DFT results

According to PBEsol on HSE06 geometries, N-site C complexed with Al-site Zr (CN–ZrAl) in wurtzite aluminum nitride in P6₃mc, No. 186 (charge +1, spin 1/2, about C3v symmetry, nucleus: Zr with 3 N at 2.04 Å and 1 C at 2.10 Å, part of the defect, 2.1 Å from the atom with the most spin) (remark: the isotropic part lacks core polarization) has a ⁹¹Zr dipolar hyperfine term T (A∥ = a_iso + 2T) of -22.1 MHz.
At the HSE06 (relaxed in HSE06) level, interstitial O in amorphous InGaZnO4 (at a site where it rests at charge 0 as a peroxide ion, with O bonded to Ga at 1.86 Å, Ga at 2.25 Å, and O bonded to Zn at 1.92 Å, Fermi level at the conduction band minimum, against ½O2) (remark: a learned potential made the glass; not checked against measurements, and a related check on crystals missed; one site in one model) shows a defect formation energy, q = -2 of -1.61 eV.